Calculated properties

Crystal; Symmetry; System; Functional; Remark; DOS near EF (about ±0.4 eV) [states/eV per atom]
TaNbMn2Fe2 intermetallic; Imm2; 1:1 superlattice; DFT (r2SCAN); -; 1.336
Nb2Cu intermetallic; I4/mcm; -; MS-PBEl; -; 0.969
NiRuAl3 intermetallic; Cmme; 2:2 superlattice; BEEF-vdW; -; 0.403
PdAu intermetallic; Pm-3m; 1:1 superlattice; DFT (LDA); doubtful: the average over energy may be far from the value at the Fermi level itself, and can even change the other way; 0.768